Computed values

1. trigonal In$_2$Ga$_4$O$_9$ (space group P$\bar{3}$c1): r2SCAN meta-GGA K$_0$ 211 GPa
2. BaCdSiSe4 (space group Ama2): r²SCAN+rVV10 m$_h$* along b 0.44 mₑ, m*$_h$,∥c 1.2 mₑ, hole effective mass along [100] 2.7 mₑ
3. NaLiPu2Br8 (space group P2/m): r²SCAN+U absolute local spin moment on Pu including SOC 4.63 μB
4. tetragonal Be$_2$SnSiAs$_4$ (space group I$\bar{4}$), Sn-119 Moessbauer spectrometry: r2SCAN meta-GGA δ(Sn) relative to CaSnO$_3$ or SnO$_2$ 1.78 mm/s, QS(Sn) 0.04 mm/s, electric field gradient V$_{zz}$ at Sn -0.54 ×10²¹ V/m², asymmetry parameter of the electric field gradient at Sn 0.00
5. cubic Sr$_2$CrVO$_6$ (space group Fm$\bar{3}$m): r²SCAN+U splitting between the top valence band and the next same-spin band 0.32 eV
6. tetragonal La$_3$In$_4$Si (space group I4/mcm): r2SCAN meta-GGA Fermi-level density of states 0.70 per eV per atom
7. BaW2O4(PO4)2 (space group P21/c): HSE06 hybrid DFT computed band gap 5.35 eV
8. monoclinic Li$_2$NpTiS$_4$ (space group P2/m): r²SCAN shifted to the HSE06 gap static refractive index n(0) 4.16, high-frequency dielectric constant 17.3, refractive index at a wavelength of 589 nm 2.14, long-wavelength refractive-index anisotropy 2.766, birefringence at 589 nm 0.693, threshold energy for direct absorption of 1 per micrometer 0.46 eV
9. monoclinic Li$_2$FeO$_2$ (space group C2/m): HSE06 hybrid DFT computed band gap 3.27 eV
10. rhombohedral LaNiPtAl (space group R3m): r2SCAN meta-GGA plasma frequency 4.88 eV, rms Fermi velocity ⟨v_F²⟩^(1/2) 5.39 ×10⁵ m/s, ρλ 12.5 ×10⁻¹⁶ Ω m², ħω_p,min 3.82 eV, largest principal plasma frequency 5.34 eV, product of resistivity and electron mean free path along the most favourable axis 11.1 ×10⁻¹⁶ Ω m²
11. Ni8Rh6Zn (space group P-1): r2SCAN meta-GGA electric field gradient V$_{zz}$ at Zn 2.08 ×10²¹ V/m², asymmetry parameter of the electric field gradient at Zn 0.33, magnitude of e²qQ/h at the Zn site 6.14 MHz, highest nuclear quadrupole resonance frequency of zinc 1.81 MHz
12. orthorhombic KZnNpSe$_3$ (space group Cmcm): r²SCAN+rVV10 magnitude of e²qQ/h at the Zn site 12.1 MHz, highest nuclear quadrupole resonance frequency of zinc 3.56 MHz
13. monoclinic Cs$_2$RbAs$_2$ (space group C2/c): HSE06 hybrid DFT computed E$_g$^dir 0.49 eV
14. orthorhombic Sr$_3$CaGa$_2$ (space group Immm): r2SCAN meta-GGA logarithmic derivative of the magnetic moment with respect to volume 1.11, hydrostatic bulk modulus 22.4 GPa
15. orthorhombic YFeIn$_4$ (space group Cmcm): r2SCAN meta-GGA net spin moment 0.00 μB/atom
16. monoclinic C$_6$H$_5$O$_3$PSn (tin(II) phenylphosphonate) (space group Cc): r²SCAN+rVV10 ΔE$_f$ -0.61 eV/atom